{"formula": "ZnFeO4B", "sg": "Pmc2_1", "xc": "r2SCAN+U shifted to the HSE06 gap", "static index of refraction (electronic only)": 1.99, "optical dielectric constant": 3.97, "RI at 589 nm": 2.06, "long-wavelength birefringence": 0.085, "Δn(589 nm)": 0.106, "V_d": 16}
{"formula": "FeAgK2F6", "sg": "R-3", "xc": "r2SCAN+U", "in-plane (ab) hole effective mass [m0]": 2.0, "hole eff. mass (c direction) [m0]": 2.2}
{"formula": "Na3Sc2RuO6", "sg": "C2/m", "xc": "DFT (r2SCAN)", "hole mass 6° off the a-axis [m0]": 2.9, "hole effective mass along b [m0]": 4.1, "effective hole mass along a direction tilted 6° from the normal to the a–b plane [m0]": 9.2}
{"formula": "HoNa2SbS4", "sg": "P2/m", "xc": "DFT (r2SCAN)", "electron effective mass along b [m0]": 0.22, "electron effective mass at 2° from the a axis [m0]": 0.49, "electron effective mass at 2° from the normal to the ab plane [m0]": 1.9}